formation of the [Au(OH)4]⁻ anion by H⁺ release from aqueous [Au(OH)3(H2O)]; ωB97M-V/SMD//B3LYP-D4 with 12 explicit outer waters plus a DLPNO-CCSD(T) correction found without them (remark: the same calculation in ωB97M-V/SMD missed its lab check; the method's mean absolute error on like measurements is 1.9 log units); pKa at 25 °C 4.1
deprotonation of [Ta(C4H4O6)(OH)3(H2O)] in water to give [Ta(C4H3O6)(OH)3]⁻, H2O and H⁺, ligand, in any protonation state: L-tartrate; PBE0-D3(BJ)/SMD//B3LYP-D4 with 12 explicit outer waters (remark: the same calculation in ωB97M-V/SMD missed its lab check; the method's mean absolute error on like measurements is 2.2 log units); pKa at 25 °C -1.8